[r2SCAN] V_O–2H complex near the interface of a-SiO2 on a-InGaZnO4, a-InGaZnO4 side of interface 2, d = 6.3 Å (remark: one site in one model; an unsure charge correction; a lower structure may be missing; the passivant doesn't stay bonded at the defect; includes a wider rearrangement of the stack; its depth differs with its charge; not checked against measurements): −ΔE for the capture of 2 free H atoms, EF at the VBM of a-InGaZnO4 = 8.98 eV, binding energy of 2 H relative to free atoms (positive = bound), with the Fermi level at midgap of amorphous InGaZnO4 = 7.47 eV, binding energy against dissociation into 2 free H atoms (positive = bound), at EF = EC of amorphous InGaZnO4 = 5.96 eV
[rev-vdW-DF2//r2SCAN+rVV10] amorphous Si3N4 substrate covered with NH2 at 4.3 per nm² and NH at 4.3 per nm², etch step (*N)SiF3 + HF(g) + H2O(g) → *NH + H2O(g) + SiF4(g) (HF breaking the last Si-N back bond, with H2O as the proton's relay; once the site has reacted with 2 HF), four-coordinate Si site, Si-F = 1.57/1.58/1.59 Å and Si-N = 1.68 Å in the initial state, 1.68 Å bond dissociates, 1.16 nm² periodic cell (remark: not checked against measurements; its edge-sharing tetrahedra may be unusually reactive; one patch of a glass that a learned potential made; one site of one small amorphous model; the reference surface relaxed to a lower form; the surface is metastable, as it has a lower form): overall reaction energy (isolated reactants to isolated products) = -0.80 eV
[HSE06-D3(BJ)//r2SCAN+rVV10] (100) surface of LiF, reaction Li(OH)* → Li vacancy + Li(OH)(g) at a top Li atom (originally bonded to 5 F), periodic surface cell, 1.18 nm² in area (remark: not checked against measurements): desorption energy of the etching product = 4.06 eV
[optB88-vdW//rev-vdW-DF2] the reaction HCOOH* → HCOO* + H* on Ru(0001) precovered with 2.9 CH2CHCH2 per nm², 1.02 nm² cell (remark: the same calculation in rev-vdW-DF2 missed its lab check on clean surfaces' barriers; any barrier to entering the layer is left out): ETS − E(gas-phase reactant) = -0.79 eV
[RPBE] Mo diffusion along the coincidence interface of Rh(111) with Si-terminated 3C-SiC(111), matched at 4:3 surface cells, rotated by 30°, SiC strained by 0.7% and 0.7% (remark: the same calculation in r2SCAN missed its lab check; an idealized interface): total activation energy for diffusion along [-101] = 3.28 eV, total activation energy for diffusion along [1-21] = 3.28 eV, activation energy difference relative to bulk diffusion, along the easiest direction = -0.41 eV, Qgb,min − Q_bulk + E_seg = -0.48 eV
[PBEsol] H/Si(100)-(2×1) at 1 ML coverage (one H on each dimerized Si), band of the C-N stretch of N bonded to C and Mo (mixed with the Mo-N stretch of N bonded to C and Mo; the 3rd highest in wavenumber of 3 such; 2 modes per cell) at the reacting site after the step Si-H* + Mo(NtBu)2(NMe2)2 → Si-Mo(NtBu)2(NMe2)* + HNMe2, computational cell 1.2 nm² in area (remark: not checked against measurements; the product may have lower forms; rough, from few k-points): IR band intensity per simulation cell (sum over both field directions parallel to the surface) = 120 km/mol
[binary-encounter-Bethe (BEB) theory on G0W0 levels//ωB97X-D3(BJ)] gaseous SrCl, name: strontium monochloride (remark: not checked against measurements): Maxwellian electron-impact ionization rate coefficient at Te = 2 eV = 3e-15 m³/s, Maxwellian electron-impact ionization rate coefficient at Te = 3 eV = 1.1e-14 m³/s, Maxwellian electron-impact ionization rate coefficient at Te = 5 eV = 3.8e-14 m³/s, Maxwellian electron-impact ionization rate coefficient at Te = 10 eV = 1.1e-13 m³/s
[r2SCAN+rVV10] single Co adatom on the Al_0.75Mg_0.25 top layer of Al(111) (remark: functionals disagree on its spin; the added element's arrangement is assumed): dTS(ad–Al), shortest, lowest-barrier hop = 2.30 Å, adatom z coordinate at the saddle point of the easiest hop, with the clean surface's topmost atom at z = 0 = 1.45 Å, absolute Hirshfeld spin moment of the adatom at the saddle point of the easiest hop = 1.97 Bohr magnetons
[ωB97M-V/C-PCM//B3LYP-D4] splitting of Sn(OH)F2-OSn(OH)3 (SnO2 model cluster) at the Sn–O bond by H2O2 (its O–O bond remaining unbroken) under aqueous conditions, plus 3 explicit H2O, etchant conc. 1 M, route beginning with attachment of the incoming group to the metal (remark: this method missed its lab check; no saddle was found, so a constrained structure stands in for it; includes the metal's uptake of water; the metal may hold too few waters; forms with a further bridge, which can be much lower, were left out): G_rel of transition state 2 (H transfer and Sn–O bond rupture, 25 °C, zero at the isolated reactants) = -78.7 kJ/mol
[CCSD(T)//ωB97X-D3(BJ)] gaseous SiMe3(iBu), name: isobutyltrimethylsilane (remark: not checked against measurements): vertical ionisation energy (VIE) = 9.89 eV, adiabatic ionization energy (AIE) = 8.85 eV
[HSE06] amorphous SiO2 with an amorphous Hf0.5Zr0.5O2 overlayer, O atom (bonded to 1 Zr at 2.05 Å and 2 Hf at 2.11 to 2.13 Å; 5.1 Å from the defect's centre; 2.8 Å into the amorphous Hf0.5Zr0.5O2 from the interface) at an O vacancy (charge 0; 5.6 Å into the amorphous Hf0.5Zr0.5O2 from the interface) in a stack (remark: one small model of the interface; includes a wider rearrangement of the stack): ground-state intrinsic atomic orbital charge q_IAO of O = -0.81 e
[r2SCAN] amorphous Ga2O3 (a-Ga2O3), H atom (neighbours Ga at 1.55 Å (which has 5 O); nearest O at 2.29 and 2.46 Å) at interstitial H (charge -1; as H on metal; nearest metals Ga at 1.6 Å, Ga at 2.8 Å, Ga at 2.9 Å, Ga at 3.0 Å and Ga at 3.2 Å) (remark: such values missed their lab check, which had only other elements; a learned potential made the glass; usually not the lowest form at this charge): C_Q(²H) = 0.075 MHz, EFG asymmetry parameter η = 0.08
[r2SCAN+rVV10] ScF3(100) at its sixfold site, reaction Sc(Me2amd)2* + F* + H(Me2amd)(g) → Sc(Me2amd)3* + HF(g) (Me2amd = N,N'-dimethylacetamidinate) at a top Sc atom (originally bonded to 6 F), 1.62 nm² cell (remark: not checked against measurements; a state may be metastable): reaction energy for uptake of the ligand = 1.49 eV
[HSE06] wurtzite AlN [P63mc], Li on Al's site next to Si on Al's site, in its lowest form at each charge (remark: the spin is unsure; not checked against measurements): formation enthalpy change ΔHf of the defect (q = +1, EF = E_VBM) at -1.5% hydrostatic volumetric strain = 14 meV, formation enthalpy change ΔHf of the defect (q = +1, EF = E_VBM) at +1.5% hydrostatic volumetric strain = -22 meV, formation enthalpy change of the defect in charge state +1 with -2% equibiaxial strain in the (001) plane, Fermi energy at the valence-band edge = -115 meV, formation enthalpy change of the defect in charge state +1 with +2% equibiaxial strain in the (001) plane, Fermi energy at the valence-band edge = 50 meV, ΔE_form (-1% strain, uniaxial stress ∥ [100], q = +1, EF at VBM, most stable orientation) = -48 meV, ΔE_form (+1% strain, uniaxial stress ∥ [100], q = +1, EF at VBM, most stable orientation) = 1 meV
[HISS] interstitial H near the interface of amorphous SiO2 on monolayer MoS2, 7.7 Å into the amorphous SiO2 from interface 2, bonded to 1 O at charge +1, bonded to 1 Si at charge -1 (remark: one site in one model; the same calculation in HSE06 missed its lab check): spacing of the (q/q−1) and (q+1/q) charge transition levels, U_eff = ε(q/q−1) − ε(q+1/q), at q = 0 = -1.26 eV
[rev-vdW-DF2] one Sn adatom on a single-layer h-BN sheet (remark: the same calculation in r2SCAN+rVV10 missed its lab check on barriers): minimum activation energy for surface diffusion by hopping = 0.195 eV